tetragonal AlCoFe2 (P4/mmm, no. 123) by r2SCAN meta-GGA => DOS near EF (about ±0.4 eV) 0.598 states/eV per atom, spin polarization near the Fermi level -48.38 %, largest on-site spin moment 2.716 μB
L21 GeNi2Zn, neutral nickel vacancy, 32-atom simulation cell by WC => DOS near EF (about ±0.4 eV) 0.523 states/eV per atom